DFT results

| Crystal | Symmetry | Theory | Result |
|---|---|---|---|
| PuBe2KCl8 | R-3, rhombohedral | r2SCAN+rVV10 | mean atomic volume 24.3 Å³ per atom |
| LaMgAu2Al2 | P-3m1 | r2SCAN | E_form -0.70 eV atom⁻¹ |
| Al2MgGe2 | P-3m1, trigonal | HSE06 | calculated E_gap 0.00 eV |
| ScBi3S6 | P21/m, monoclinic | r2SCAN+rVV10 | Bader volume averaged over Bi sites 23.0 Å3; Bader volume averaged over Sc sites 10.9 Å3; Bader volume averaged over S sites 26.9 Å3 |
| Ir9CoCr2 | P4/mmm, tetragonal | r2SCAN | density of states at the Fermi level 0.87 per eV per atom |
| Pd4SrGe | C2/m, monoclinic | r2SCAN | Sr 4d PDOS at EF (states/eV/Sr atom) 0.32; Pd 4d PDOS at EF (states/eV/Pd atom) 0.36; Ge 4s PDOS at EF (states/eV/Ge atom) 0.11; Ge 4p PDOS at EF (states/eV/Ge atom) 0.63 |
| NiNb4C2 | Cmcm, orthorhombic | r2SCAN | ε′(633 nm) 2.3; imaginary part of the dielectric function at 633 nm 23 |
| CrMgBiO5 | P21/c, monoclinic | r2SCAN+U | electron effective mass along b 3.7 m₀; effective electron mass at 4° to the a direction 9.8 m₀; electron effective mass along a direction 4° from the reciprocal axis c* 25 m₀ |